Calculated properties

KCrF4 [Cmcm, orthorhombic] by r2SCAN+U -> total magnetic moment per atom 0.00 μB per atom
Tl2UTcO6 [Fm-3m, cubic] by r2SCAN -> total magnetic moment per atom 0.00 μB per atom
NaCu3HfS4 [P-43m, cubic] by PBE -> total magnetic moment per atom 0.00 μB per atom
Ti2N2ClF [P2_1/m, monoclinic] by r2SCAN+rVV10 -> total magnetic moment per atom 0.00 μB per atom
ScMgOsSn [F-43m, cubic] by r2SCAN -> total magnetic moment per atom 0.00 μB per atom
SrHf3C2N2 [R-3m, rhombohedral] by r2SCAN -> total magnetic moment per atom 0.00 μB per atom
(H2S2)(Br2) [P-1, triclinic] by r2SCAN+D4 -> total magnetic moment per atom 0.00 μB per atom
Ba2CoSbO6 [C2/c, monoclinic] by PBEsol -> total magnetic moment per atom 0.00 μB per atom
LiScTl [P-6m2, hexagonal] by r2SCAN -> total magnetic moment per atom 0.10 μB per atom
GeH4 (germane) [Imm2, orthorhombic] by r2SCAN+rVV10 -> total magnetic moment per atom 0.00 μB per atom
Mg4PdO5 [C2/m] by PBE -> total magnetic moment per atom 0.00 μB per atom
VHPO4 [Cmc2_1, orthorhombic] by r2SCAN+U -> total magnetic moment per atom 0.00 μB per atom
Na5Mn2BiP2 [Cmcm, orthorhombic] by r2SCAN+rVV10 -> total magnetic moment per atom 0.00 μB per atom
K2BaMgSb2 [Pmc2_1, orthorhombic] by HSE06 -> total magnetic moment per atom 0.00 μB per atom
LaLuSe3 [Cmcm] by r2SCAN+rVV10 -> total magnetic moment per atom 0.00 μB per atom
MoOsIr [P2_1/m, monoclinic] by r2SCAN -> total magnetic moment per atom 0.00 μB per atom
LuHf2N2 [P-3m1, trigonal] by r2SCAN -> total magnetic moment per atom 0.09 μB per atom
SrNi5Ge3 [Cmcm, orthorhombic] by r2SCAN -> total magnetic moment per atom 0.00 μB per atom
Pt2RhO4 [P4_2/mmc, tetragonal] by r2SCAN (remark: the magnetic order is undecided) -> total magnetic moment per atom 0.00 μB per atom
Li2HfV2O5 [C2/c] by r2SCAN -> total magnetic moment per atom 0.00 μB per atom
BaCu2Sb2 [I4/mmm, tetragonal] by r2SCAN+rVV10 -> total magnetic moment per atom 0.00 μB per atom
ordered Ca2Cd0.5Zn0.5S2 [I4/mmm, tetragonal] by r2SCAN+rVV10 -> total magnetic moment per atom 0.00 μB per atom
RbAgCu2I4 [P2, monoclinic] by r2SCAN+rVV10 -> total magnetic moment per atom 0.00 μB per atom
Nb5CuP3 [Amm2, orthorhombic] by r2SCAN -> total magnetic moment per atom 0.00 μB per atom
ordered ZnCr2Se0.5S3.5 [R3m, rhombohedral] by r2SCAN -> total magnetic moment per atom 0.86 μB per atom
Ta3W2Ni2Os [P4mm] by PBE -> total magnetic moment per atom 0.00 μB per atom
LaLu2Y2S5 [I4/mmm] by r2SCAN -> total magnetic moment per atom 0.00 μB per atom
ReS2Br8 [C2/m, monoclinic] by r2SCAN+rVV10 -> total magnetic moment per atom 0.27 μB per atom
KCu3S2 [R-3m, rhombohedral] by PBE -> total magnetic moment per atom 0.00 μB per atom
CsTlTe3 [P2_1/c, monoclinic] by r2SCAN+rVV10 -> total magnetic moment per atom 0.00 μB per atom
Rb2Au3TlAs2 [R-3m, rhombohedral] by r2SCAN+rVV10 -> total magnetic moment per atom 0.00 μB per atom
CaHfO2(OH)2 [P2_1/c, monoclinic] by r2SCAN+rVV10 -> total magnetic moment per atom 0.00 μB per atom